Computed values

Calculations on In₃Pt₃Ge₄ in No. 229 with a learned potential, on a structure that the potential relaxed and DFT didn't yield a MLIP-relaxed volume (no DFT relaxation) of 18.46 Å^3/atom, an E_f (MLIP energy and geometry, not DFT-relaxed) of -0.375 eV/atom and a MLIP energy above competing phases (MLIP-relaxed structure, no DFT relaxation) of 11 meV/atom.
Calculations on TaCaNa₂As₃ in No. 62 with r2SCAN yield a formation energy from the elements of -0.71 eV/atom.
Calculations on Sn₂Pd₄Cs₃ in No. 174 with r2SCAN+rVV10 yield a formation energy from the elements of -0.21 eV/atom.
With r2SCAN+rVV10, we obtain for KNaSb2F10 in P1 a bulk modulus K of 19 GPa.
With r2SCAN, we obtain for Al₂RuCo₂Te in No. 129 a crystal density of 6.66 g cm⁻³, an atomisation energy per atom of 4.51 eV/atom and a total density of states (TDOS) at E_F of 0.548 per eV per atom.
With r2SCAN, we obtain for SnAuMn in No. 216 a formation energy from the elements of -0.26 eV/atom.
With r2SCAN, we obtain for YSc2SbO7 in Cmcm a crystal density of 5.23 g cm⁻³, a formation energy with respect to competing phases of -9 meV/atom and an atomisation energy per atom of 6.34 eV/atom.
With r2SCAN, we obtain for the (100) face of Mn₂C in No. 141 a surface energy per unit area of 1.51 J m-2.
With NEVPT2, we obtain for ordered Ba₂.₅Sr₀.₅MgSi₂O₈ in No. 5 a position of the ³T_2(³F) band of Ni²⁺ of 0.80 eV, a Ni²⁺ ³T_1(F) absorption band energy of 1.42 eV and a Ni²⁺ ³A_2 → ³T_1(P) transition energy of 3.10 eV.
Calculations on Sr2IrTaO6 in P21/c with r2SCAN yield a crystal density of 8.48 g cm⁻³, a formation energy with respect to competing phases of 11 meV/atom and an atomisation energy per atom of 6.25 eV/atom.
Calculations on Pt₃Zr₂KAs₃ in No. 156 with r2SCAN yield a formation energy from the elements of -0.91 eV/atom.
Calculations on ZrHf₂O₆ in No. 14 with HSE06, of the electrons alone, at long wavelengths yield a refractive index of 2.085 and a linear birefringence of 0.076.
Calculations on Sn₃Al₂Ga₈Mg₃P₁₆ in No. 195 with HSE06 yield a calculated lowest direct bandgap of 2.30 eV and a calculated band gap including spin-orbit coupling of 2.27 eV.
Calculations on Li2ZnO2 in P63/mmc with HSE06 yield a calculated band-gap energy of 3.37 eV.
With r2SCAN, we obtain for CdLa₂As₂P₂ in No. 4 (elements: metals) a lowest antisite pair formation energy of 2.32 eV.
Calculations on Bi₁₅Ni₂₆S₁₆ in No. 1 with r2SCAN+rVV10 yield a G-modulus of 21 GPa and a modulus of elasticity in tension of 57 GPa.
Calculations on LuRbO₂ in No. 194 with r2SCAN yield a G-modulus of 55 GPa and a modulus of elasticity in tension of 139 GPa.
With r2SCAN, we obtain for PtMn in No. 62 a formation energy from the elements of -0.64 eV/atom.
With revTPSS, we obtain for Sc5PdGe2 in Cmcm a crystal density of 4.99 g cm⁻³ and a total density of states (TDOS) at E_F of 0.56 per eV per atom.
With r2SCAN+rVV10, we obtain for ZnY₂Te₄ in No. 62 a mean atomic volume of 33.4 Å^3/atom.
Calculations on BaSiB₂O₆ in No. 148 with G0W0@r2SCAN yield a calculated G₀W₀ quasiparticle band gap of 8.08 eV.
Calculations on K2Zn13Te14 in P42/nmc with r2SCAN+rVV10 yield a magnetic moment of 0.00 Bohr magnetons per atom.
Calculations on InMg₄LiS₆ in No. 12 with HSE06 yield a calculated band-gap energy of 2.93 eV.
Calculations on BeNiW in No. 74 with r2SCAN yield a bulk modulus K of 261 GPa.
Calculations on Li3Cu4Te4 in P4mm with r2SCAN yield a formation energy from the elements of -0.51 eV/atom.
With r2SCAN, we obtain for Ca₂OTe in No. 129 a magnetic moment of 0.00 Bohr magnetons per atom.
With r2SCAN, we obtain for Al₂TiSi in No. 51 a calculated band-gap energy of 0.00 eV.
With r2SCAN, we obtain for AlRh₂Nd₂ in No. 15 (remark: 4f moments left out) a magnetic moment of 0.00 Bohr magnetons per atom.
With r2SCAN+rVV10, we obtain for orthorhombic SiSe₂ in No. 72 a crystal density of 3.68 g cm⁻³, a formation energy with respect to competing phases of 15 meV/atom and an atomisation energy per atom of 3.90 eV/atom. Experimentally, it has a density of 3.65 g/cm³. Experimentally, SiSe2 (phase not stated) has a cohesive energy of 3.61 eV per atom (heats of formation).
Calculations on SrH₂Te₂O₈ in No. 14 with r2SCAN yield a G-modulus of 31 GPa and a modulus of elasticity in tension of 80 GPa.
Calculations on InSe in No. 156 with r2SCAN+rVV10 yield a formation energy from the elements of -0.51 eV/atom. In the lab, InSe (phase not stated) shows a formation enthalpy of -120 kJ/mol.
Calculations on Ru₃Sr₅H₁₆ in No. 160 with r2SCAN yield a magnetic moment of 0.00 Bohr magnetons per atom.